DFT results

At the PBE0-D3(BJ)//ωB97X-D3(BJ) level, gaseous BCl2(NiPr2) (name: dichloro(diisopropylamino)borane) (remark: not checked against measurements; the ion is at best metastable) shows a VDE (anion) of 1.53 eV.
At the B2GP-PLYP-D3(BJ)//ωB97X-D3(BJ) level, gaseous Co(MeCp)(C4H6) (name: (butadiene)(methylcyclopentadienyl)cobalt) (remark: not checked against measurements; a ground state's spin is unsure; spin-contaminated) shows a vertical electron detachment energy of the rearranged anion of 1.43 eV.
At the ωB97M-V//ωB97X-D3(BJ) level, gaseous Si(OMe)3(Me-amd) (name: (N,N'-dimethylacetamidinato)trimethoxysilane) (remark: not checked against measurements; the ion is at best metastable) shows a VDE (anion) of 0.98 eV.